We ran a mean-field microkinetic model on optB88-vdW//rev-vdW-DF2 (worse than guessing on published processes) on the Ir(EtCp)(COD)/NH3 thermal ALD process for Ir on Ir(111) (doses: 10 Pa for 2 s then 100 Pa for 10 s, with 5 s purges, cod: 1,5-cyclooctadiene) (remark: this model missed its lab check; the model has no sink for the precursor's carbon, so any that stays limits growth; no growth of Ir, with solid C favoured; that may be false, as this functional puts deposition too far uphill; not yet steady) and found that its net growth per cycle (GPC) of Ir at 100 °C is 0.0062 atoms/nm².